The point defect Sc$_{\mathrm{i}}$ in diamond cubic silicon (#227) (charge +2, spin 1/2, about C3v symmetry, nucleus: Sc with 10 Si at 2.49 to 2.83 Å, part of the defect and with the most spin) was studied in r2SCAN on HSE06 geometries, where its net spin on the atom (in its Voronoi cell) equals 0.307 electrons.